DFT results

AgRa₂ReS₅O (I4mm)
functional: r²SCAN
formation energy: -1.15 eV per atom

BaScCuSe₃ (P2₁/m), (010) face, film 4.0 angstroms in thickness
functional: AM05
theoretical smallest direct gap: 2.247 eV

ZrTiPd (P4/mmm), neutral Ti monovacancy, supercell size: 54 atoms
functional: r²SCAN
mean outward shift of the defect site's first shell of neighbours: -0.030 Å
largest shift of a host atom: 0.069 Å

Rh₂Al₃ (P3̄m1), (101̄0) face, film 10.8 angstroms in thickness
functional: GGA-PBEsol
work function: 4.49 eV

Ta₅Pt (Cmmm), (010) face, film 6.7 angstroms in thickness
functional: r²SCAN
mean distance to the nearest neighbour: 2.759 Å
distance between the film's outermost nuclei: 4.408 Å
shortest distance between two atoms: 2.750 Å

Sr₃Ga₄ (Immm), (100) face, film 10.7 angstroms in thickness
functional: SOGGA
density of states within about 0.2 eV of the Fermi level: 0.767 states/eV per atom

Cu₃P₂O₈ (R3), neutral P monovacancy (site 1 of 2), supercell size: 26 atoms
functional: HSE
remark: not the ground state; doubtful
theoretical widest gap near the Fermi level: 1.914 eV

Rh3Pd (P4/mmm), (110) surface, 3.8 Å film
functional: GGA-PBEsol
work function: 5.29 eV

MgY₂Au (P4/mmm), (110) face, film 12.9 angstroms in thickness
functional: mBEEF
density of states within about 0.2 eV of the Fermi level: 0.853 states/eV per atom

BaPtZn (P6₃/mmc), neutral Zn monovacancy, 24-atom supercell, elemental reference states
functional: r²SCAN+SOC
formation energy: 1.11 eV

Sr2IrZn (R3m), Zr substituting for Sr (site 1 of 2), 1 in 14
functional: GGA-PBEsol
substitution energy: 0.48 eV

Be₆NiZn (R3̄m), (112̄0) face, film 3.7 angstroms in thickness
functional: GGA-PBEsol
surface energy: 1.83 J/m²

MgScZr₂ (Pmm2), (110) face, film 5.1 angstroms in thickness
functional: HISS
theoretical band gap: 0.00 eV

Mg₄La₂IrCu (Amm2)
functional: sX-LDA
density of states within about 0.4 eV of the Fermi level: 0.529 states/eV per atom

GdCo₂B₂ (I4/mmm), (101) face, film 9.9 angstroms in thickness
functional: PBEsol+U
magnetic moment: 1.44 μB per atom

Ga-III (I4/mmm), (110) face, film 18.0 angstroms in thickness
functional: GGA-PBEsol
surface energy: 0.68 J/m²
measured: Ga (Cmce): mean surface energy = 0.77 J/m² (293 K)